Computed values

Al3 Ir4 Sn3 [P2/m]; PET-OMat-S (machine-learned potential); Θ$_D$ (elastic) 284.6 K
Mn2Fe4Ni [R-3m]; MEAM (force field); G$_{VRH}$ 46.50 GPa; E$_{VRH}$ 127.4 GPa; elastic constant C$_{11}$ 250.2 GPa; elastic constant C$_{12}$ 130.8 GPa; elastic constant C$_{13}$ 111.3 GPa; elastic constant C$_{33}$ 264.3 GPa
Ca2RhPt3 [R-3m], neutral Pt vacancy, 24-atom cell; SOGGA; DOS near E$_F$ (about ±0.4 eV) 0.548 states/eV per atom
ordered HfSe$_{1.25}$Te$_{0.75}$ [Pm], ultrathin sheet, number of layers: 1; r2SCAN+D3(BJ); computed min. direct gap 0.345 eV
Co1 Cu6 Ni3 Pt2 [Cm]; EAM (force field); G$_{VRH}$ 58.82 GPa; E$_{VRH}$ 157.6 GPa; max. Γ phonon freq. (computed cell) 291.6 1/cm; alloy formation enthalpy from the Amm2 parent compounds PtNi$_2$Cu$_3$ and PtCo$_2$Cu$_3$ 0.179 meV atom⁻¹; Poisson's ratio ν$_H$ in the Hill approximation 0.340; longitudinal acoustic velocity (polycrystalline average) 4.494 km s⁻¹
BaNb2O6 [Pbam], Ir substituting for Nb, 1 in 8; r²SCAN; cell spin magnetic moment 2 μB; maximum atom-resolved spin moment 0.907 μB
TiCl2 [C2/m], sheet, 1 layer; EV93; EA 3.93 eV
ilmenite-type CaSnO$_3$, rhenium-on-tin substitution, 1-in-8 replacement; r²SCAN; cell spin magnetic moment 3 μB
RhGaO4 [I41md]; HSE06 (remark: doubtful: it includes the strain energy of another functional's geometry); heat of formation -0.99 eV per atom
Cd1 S7 Zn6 [C2], antimony-on-zinc substitution (site 3 of 3), 1-in-12 replacement; r²SCAN (remark: doubtful); cell spin magnetic moment 0.500 μB; maximum atom-resolved spin moment 0.166 μB
zincblende GaN, rhodium-on-gallium substitution, 1-in-16 replacement; LDA (remark: doubtful); computed largest energy gap near the Fermi level 0.614 eV; vs observed: undoped GaN (zincblende, F-43m): band gap 3.28 eV
ordered Hf$_{0.5}$Ti$_{0.5}$VO$_4$ [Cmmm], (100) surface plane, thickness t = 9.7 Å; GGA-PBEsol; DOS near E$_F$ (about ±0.2 eV) 0.292 states/eV per atom; degree of spin polarisation around E$_F$ 96.08 %; maximum atom-resolved spin moment 0.908 μB
ordered Hf$_{0.5}$Zr$_{0.5}$S$_{0.5}$Se$_{1.5}$, neutral zirconium vacancy in a sheet, 48-atom simulation cell; GGA-PBEsol (remark: doubtful); ionisation energy 5.72 eV
CuAg2O [C2/m]; r²SCAN; mean Ag–neighbor distance (2 nearest neighbors) 2.358 angstrom; mean Cu–neighbor distance (2 nearest neighbors) 2.003 angstrom
Co3 Ru3 W2 [P$\bar{6}$m2], vanadium-on-tungsten substitution (site 2 of 2), 1-in-6 replacement; HSE06; DOS near E$_F$ (about ±0.4 eV) 0.473 states/eV per atom
BaHfAs2O8 [C2/m]; MACE-MPA-0 (machine-learned potential); bulk elastic modulus 52 GPa
B1 Ba2 Ge2 Ir2 [C2/m]; PET-OMAD-S (machine-learned potential); heat of formation -0.59 eV per atom
L12 NbRu$_3$, (311) surface plane, thickness t = 3.5 Å; PET-MAD-S 1.6 (machine-learned potential); surface energy σ 3.02 J/m2
Hf2 S4 Se2 V1 [C2/m], ultrathin sheet, N = 2 layers; r2SCAN+D3(BJ); average nearest-neighbor distance 2.474 angstrom; thickness between the outermost atoms 9.079 angstrom; average spacing between adjacent layers 5.920 angstrom
Ac1 Br1 O1 [P4/nmm], (101) surface plane, thickness t = 11.1 Å; HSE06; computed min. direct gap 4.009 eV
Pd2 Sb2 Sr1, (100)-oriented slab, around 14 angstroms thick, outermost palladium swapped out for platinum; HSE06; DOS near E$_F$ (about ±0.2 eV) 0.382 states/eV per atom
Al1 Mo1 Rh2 [P4/mmm], neutral molybdenum vacancy, 32-atom simulation cell; TM; DOS near E$_F$ (about ±0.4 eV) 0.529 states/eV per atom
EuPt2 [Fd-3m], Ir substituting for Pt, 1 in 16; r²SCAN; substitution energy E$_{sub}$ 0.72 eV
ordered Pb$_4$CdTe$_{0.5}$S$_{1.5}$Se$_3$ [Pm]; GGA-PBEsol; hole conductivity effective mass (directional harmonic mean) 0.245 m_0